Computed values

According to DFT (PBEsol), Al₃Th (P6₃/mmc) has a Debye temperature derived from elastic moduli of 320.3 K.
According to DFT (PBEsol), a neutral Pt vacancy (V(Pt)) in Cu₅Pt (Cmmm) (Pt-rich environment, 36 atoms per supercell) has an E_form of 1.83 eV.
According to PET-OMat-S (machine-learned potential), Bi₄HfSrSb₂ (P4̄m2) (remark: doubtful: the cell and its end members may not have kept one structure) has an energy relative to the composition-weighted average of SrHfBi₆ and SrHfSb₆ in their P4/mmm forms of -8.012 meV atom⁻¹.
At the DFT (PBEsol) level, the BiLiMg(110) surface (F4̄3m) (film 4.6 angstroms in thickness) (remark: doubtful: the cells may differ in a second way, such as a distortion that only some of them made, so their differences needn't come from the stated change) shows an ionization potential of 4.28 eV.